Calculated properties

DFT (PBE) gives NbTa2Si6 (niobium tantalum silicide) in C222 a computed band gap of 0.0 eV. PET-MAD-S 1.6 (machine-learned potential) gives ZrWMo4N6 in P3m1 a V/N of 10 Å3/atom.